Simulation summary

- (0001) trigonal O6 Pd1 Sr1 W1 surface (P312), outermost layer half a plane of Sr, subsurface 3 O, from the bulk band edges: r2SCAN electron affinity 2.37 eV
- AgInSeS (I212121), (101) surface, ending in Ag over S, from the bulk band edges: HSE06 electron affinity 4.86 eV
- (11-20) 2H-BaMnO3 surface (P6_3/mmc), outermost layer O, subsurface BaMnO, from the bulk band edges: HSE06 electron affinity 3.17 eV
- (100) triclinic Ag1 B2 O16 S4 surface (P-1), outermost layer O, subsurface SO2, from the bulk band edges: HSE06 electron affinity 7.56 eV
- Mg2GaVN4 (Pmn21), (110) surface, ending in Ga over N, from the bulk band edges: r2SCAN electron affinity 2.39 eV
- (110) cubic As1 Ru1 Ta1 surface (F-43m), outermost layer As1 Ru1 Ta1, subsurface As1 Ru1 Ta1, from the bulk band edges: HSE06 electron affinity 3.01 eV
- (001) monoclinic Ge1 N1 Te1 surface (C2/m), outermost layer Te, subsurface Ge, from the bulk band edges: HSE06 electron affinity 3.48 eV
- (111) half-Heusler YNiBi surface, outermost layer Bi, subsurface Ni, from the bulk band edges: HSE06 electron affinity 4.45 eV
- ZnTiN2 (I-42d), (101) surface, ending in half a plane of N over Zn, from the bulk band edges: HSE06 electron affinity 3.95 eV
- (130) orthorhombic Hf1 Se3 surface (Cmcm), outermost layer Se, subsurface Se (out of HfSe), Hf (out of HfSe), Se and Se, from the bulk band edges: r2SCAN+rVV10 electron affinity 4.87 eV
- (111) triclinic C12H24MgO2 surface (P-1), outermost layer H (out of H6C3), subsurface H, H2C (out of H8C5), H6C4 (out of H8C5), H, H5C3 (out of H6C3) and HO, from the bulk band edges: r2SCAN+rVV10 electron affinity 0.00 eV
- (11-1) monoclinic B2 Mg1 O16 S4 surface (C2/c), outermost layer O, subsurface O, O, S and MgO, from the bulk band edges: r2SCAN electron affinity 2.70 eV